First-principles data

CuSn<sub>4</sub> in Ccce, no. 68 by GGA-PBEsol -> lattice constant a 6.286 Å, lattice constant b 11.81 Å, lattice constant c 6.276 Å, density 7.677 g/cm³, mean distance to the nearest neighbour 2.753 Å, shortest distance between two atoms 2.753 Å
RhAsI in P3m1 by PBE+D3(BJ) -> lattice constant a 3.778 Å
Hf<sub>2</sub>TiS<sub>6</sub> in C2/m, no. 12 by r²SCAN -> hole mass (harmonic mean over directions) 0.587 m_e
rock-salt TiN in Fm-3m, no. 225 by DFT-LDA -> density of states within about 0.2 eV of the Fermi level 0.387 states/eV per atom, mean Fermi velocity 7.545 10⁵ m/s